Computed values

DFT-r2SCAN gives TiNb4Al (P21/m, monoclinic) a real permittivity ε′ at 633 nm of -8.1 and an imaginary part of the relative permittivity at 633 nm of 24.
DFT-r2SCAN gives WPt5Cu2 (I4/mmm, tetragonal) a real permittivity ε′ at 633 nm of -4.8 and an imaginary part of the relative permittivity at 633 nm of 35.
DFT-r2SCAN predicts that OsBe4Si (F-43m, cubic) has a real permittivity ε′ at 633 nm of 22 and an imaginary part of the relative permittivity at 633 nm of 14.
DFT-r2SCAN predicts that C14 Nb2Ni3Si has a real permittivity ε′ at 633 nm of -0.48 and an imaginary part of the relative permittivity at 633 nm of 27.
DFT-r2SCAN predicts that SrNi4Sn2 (I4/mcm, tetragonal) has a real permittivity ε′ at 633 nm of -1.0 and an imaginary part of the relative permittivity at 633 nm of 9.3.
DFT-r2SCAN predicts that Zr6PtGe2 (P-62m, hexagonal) has a real permittivity ε′ at 633 nm of -2.6 and an imaginary part of the relative permittivity at 633 nm of 22.
DFT-r2SCAN gives Y4MgZn2Ga (R-3m, rhombohedral) a real permittivity ε′ at 633 nm of 5.8 and an imaginary part of the relative permittivity at 633 nm of 20.
DFT-r2SCAN predicts that La8Zn2Al (C2/m, monoclinic) has a real permittivity ε′ at 633 nm of -12 and an imaginary part of the relative permittivity at 633 nm of 26.
DFT-r2SCAN gives LaOsRhB2 (F222) a real permittivity ε′ at 633 nm of 13 and an imaginary part of the relative permittivity at 633 nm of 18.
DFT-r2SCAN gives PrNiIn (P-62m, hexagonal) a real permittivity ε′ at 633 nm of 0.00 and an imaginary part of the relative permittivity at 633 nm of 26.
DFT-r2SCAN gives Mg2NiCu (P4/mmm, tetragonal) a real permittivity ε′ at 633 nm of -7.4 and an imaginary part of the relative permittivity at 633 nm of 14.
DFT-r2SCAN gives Ti2C (P-3m1) a real permittivity ε′ at 633 nm of 3.9 and an imaginary part of the relative permittivity at 633 nm of 10.